Simulation summary

Q: What does r2SCAN ΔSCF on r2SCAN+rVV10 geometries give for a surface Ti atom (bonded to 5 N, and to O of the adsorbate; 0.5 Å above the adsorbate-free surface's top heavy atom) beside adsorbed atomic O on bare TiN(100) surface (adsorption density 0.86 nm⁻²) (remark: its lab check passed, but had no case like this; a bond of the surface opens)?
A: The Ti 2p3/2 CLS relative to the substrate component is 0.35 eV, the initial-state contribution to the Ti 2p3/2 core-level shift relative to the substrate peak is -0.54 eV and the screening component of the substrate-referenced titanium 2p3/2 binding-energy shift is 0.89 eV.

Q: What does PBEsol ΔSCF on r2SCAN+rVV10 geometries give for a surface Ti atom (bonded to 2 H and 7 Si; level with the adsorbate-free surface's top heavy atom) beside intact adsorbed trisilylamine on bare, unpassivated (001) surface of the C54 polymorph of TiSi$_2$ (adsorption density 0.64 nm⁻²) (remark: its lab check passed, but had no case like this; the thin slab distorts; the surface is metastable, as it has a lower form; at best metastable, as a reacted form is lower; a bond of the surface opens)?
A: The Ti 2p3/2 CLS relative to the substrate component is 0.56 eV.